First-principles data

| Crystal | Space group | Theory | Result |
|---|---|---|---|
| DyNiGa | Pnma | r2SCAN meta-GGA | electrons per atom (filled shells, Ga 4p) 2.4; band centre from the Fermi level (filled shells, Ga 4p) -2.45 eV |
| Cs4BeSb2 | R-3m | r2SCAN+rVV10 | electrons per atom (filled shells, Cs 5p) 6.0; band centre from the valence band top (filled shells, Cs 5p) -9.49 eV; electrons per atom (filled shells, Sb 5s) 1.6; band centre from the valence band top (filled shells, Sb 5s) -7.71 eV; electrons per atom (filled shells, Sb 5p) 4.4; band centre from the valence band top (filled shells, Sb 5p) -0.75 eV |
| WOTe7Cl5 | Pcca | r2SCAN+rVV10 | electrons per atom (filled shells, Te 5p) 3.7; band centre from the valence band top (filled shells, Te 5p) -3.04 eV; electrons per atom (filled shells, Cl 3p) 5.4; band centre from the valence band top (filled shells, Cl 3p) -3.28 eV |
| Pb6BiSb2I3 | C2/m | r2SCAN+rVV10 | electrons per atom (filled shells, Pb 6s) 1.9; band centre from the Fermi level (filled shells, Pb 6s) -8.63 eV; electrons per atom (filled shells, Pb 6p) 1.8; electrons per atom (filled shells, Bi 6s) 1.7; band centre from the Fermi level (filled shells, Bi 6s) -11.11 eV; electrons per atom (filled shells, Bi 6p) 3.5 |
| Y3FeTe | P21/m | r2SCAN+rVV10 | electrons per atom (filled shells, Y 4d) 2.2; band centre from the Fermi level (filled shells, Y 4d) -1.72 eV; electrons per atom (filled shells, Fe 3d) 6.7; band centre from the Fermi level (filled shells, Fe 3d) -2.41 eV; electrons per atom (filled shells, Te 5s) 1.6; band centre from the Fermi level (filled shells, Te 5s) -12.48 eV |
| AgScTe3 | P21/m | r2SCAN+rVV10 | electrons per atom (filled shells, Ag 4d) 9.9; band centre from the Fermi level (filled shells, Ag 4d) -4.75 eV; electrons per atom (filled shells, Sc 3d) 1.8; band centre from the Fermi level (filled shells, Sc 3d) -2.66 eV; electrons per atom (filled shells, Te 5s) 1.8; band centre from the Fermi level (filled shells, Te 5s) -11.69 eV |
| La6Mg2CO | Fm-3m | r2SCAN meta-GGA | electrons per atom (filled shells, La 5d) 2.2; band centre from the Fermi level (filled shells, La 5d) -1.12 eV; electrons per atom (filled shells, La 4f) 0.1; band centre from the Fermi level (filled shells, La 4f) -1.52 eV; electrons per atom (filled shells, C 2p) 3.0; band centre from the Fermi level (filled shells, C 2p) -1.69 eV |
| K7N12Cl | R-3 | r2SCAN meta-GGA | electrons per atom (filled shells, K 3p) 6.0; band centre from the Fermi level (filled shells, K 3p) -15.64 eV; electrons per atom (filled shells, N 2p) 3.4; band centre from the Fermi level (filled shells, N 2p) -7.41 eV; electrons per atom (filled shells, Cl 3p) 5.8; band centre from the Fermi level (filled shells, Cl 3p) -5.32 eV |
| Sr2CrZrO6 | I4/m | r2SCAN+U | electrons per atom (filled shells, Cr 3d) 3.9; band centre from the valence band top (filled shells, Cr 3d) -3.03 eV; electrons per atom (filled shells, Zr 4d) 1.9; band centre from the valence band top (filled shells, Zr 4d) -3.42 eV; electrons per atom (filled shells, O 2p) 5.1; band centre from the valence band top (filled shells, O 2p) -2.44 eV |
| TiNbFeCo | F-43m | r2SCAN meta-GGA | electrons per atom (filled shells, Ti 3d) 2.9; band centre from the Fermi level (filled shells, Ti 3d) -2.25 eV; electrons per atom (filled shells, Nb 4d) 4.5; band centre from the Fermi level (filled shells, Nb 4d) -2.72 eV; electrons per atom (filled shells, Fe 3d) 6.9; band centre from the Fermi level (filled shells, Fe 3d) -2.09 eV |
| C4H6PtS6 | P21/c | r2SCAN+rVV10 | electrons per atom (filled shells, Pt 5d) 8.6; band centre from the valence band top (filled shells, Pt 5d) -3.26 eV; electrons per atom (filled shells, C 2p) 3.2; electrons per atom (filled shells, H 1s) 0.6; band centre from the valence band top (filled shells, H 1s) -6.18 eV; electrons per atom (filled shells, S 3p) 4.1 |
| rubidium cobalt fluoride | Cmcm | r2SCAN+U | electrons per atom (filled shells, Rb 4p) 6.0; band centre from the valence band top (filled shells, Rb 4p) -8.86 eV; electrons per atom (filled shells, Co 3d) 7.1; band centre from the valence band top (filled shells, Co 3d) -2.23 eV; electrons per atom (filled shells, F 2p) 5.8; band centre from the valence band top (filled shells, F 2p) -3.62 eV |